[DD-r2SCAN] monoclinic HfO2 (space group P21/c), vacancy of Hf next to a vacancy of O, on the O site with 3 Hf neighbours at a mean 2.08 Å, net spin 1 μB at charge -1 and 0 μB at charge -2 (remark: one charge is never the lowest (negative U); such values missed their lab check): vertical emission energy for radiative electron capture at charge state -1 = 2.85 eV, vertical optical transition energy for electron ionization at q = -2 = 6.03 eV
[HISS] diamond cubic Si (space group Fd-3m), S(Si)-Zn(Si), spin state with total moment 1 μB for defect charge +1 and 0 μB for defect charge 0 (remark: such values missed their lab check): vertical emission energy for radiative electron capture at charge state +1 = 1.07 eV, vertical optical ionization energy, hole to the valence band, initial charge state +1 = 0.34 eV